First-principles data

optPBE-vdW gives tetragonal Mg2Pd8Zn (P4/mmm) a DOS within ~0.4 eV of E_F of 0.758 states/eV per atom, a shear modulus (VRH average) of 31.37 GPa, a Hill-averaged Young's modulus of 86.64 GPa, an elastic tensor component C11 of 143.4 GPa, an elastic tensor component C12 of 113.1 GPa and an elastic tensor component C13 of 112.3 GPa.

PET-MAD-S 1.6 (machine-learned potential) gives substitutional potassium on the barium site in rhombohedral BaCaPtAl (R3m) (1-in-7 replacement) an energy of substitution of 0.7 eV.

DFT (LDA) predicts that Cd substituting for In in BaMgPt2In (I-4m2) (1 in 5) (remark: doubtful: it includes the strain energy of another functional's geometry) has an energy of substitution of 0.4 eV.

BEEF-vdW predicts that the (110) surface plane of cubic CoGaGe (F-43m) (t_film = 9.8 Å) (remark: doubtful: it includes the strain energy of another functional's geometry) has a specific surface energy of 1.1 J/m².